With optB88-vdW//rev-vdW-DF2, we obtain for CHCHCCHCHC(a) → CCHCHCCHC(a) + H(a) on the Ru(10-11) facet (remark: the same calculation in rev-vdW-DF2 missed its lab check) a forward activation barrier from the adsorbed reactant of 0.50 eV.
With rev-vdW-DF2, we obtain for the reaction Mo(CH2CHCH2)Cp(CO)2* → MoCp(CO)2* + CH2CHCH2* on Mo(110) precovered with 11.4 H per nm² (slab area 1.75 × 10⁻¹⁴ cm² per cell) (remark: this method missed its lab check on clean surfaces' barriers; an adsorbed state may be short-lived; the path may rise further; only an estimate, as no saddle converged) a forward activation barrier from the adsorbed reactant of 0.24 eV.